amorphous InGaZnO4 of low density (5.24 g/cm³), O atom (bonded to 1 In and 3 Zn at 1.88 to 2.17 Å), defect-free, quenched sample 1 by LAK on r2SCAN geometries (remark: such values missed their lab check; a learned potential made the glass) → oxygen-17 quadrupolar coupling C_Q 1.34 MHz